Simulation summary

m-HfO2, vacancy on the hafnium sublattice, net spin 1 μB at charge -1 and 0 μB at charge -2, in a metastable form at charge -1 by DD-r2SCAN (remark: one charge is never the lowest (negative U); the host also self-traps holes; such values missed their lab check) -> vertical emission energy if radiative (hole capture at charge -2) 0.83 eV, vertical photoionization energy (hole release from charge -1) 4.12 eV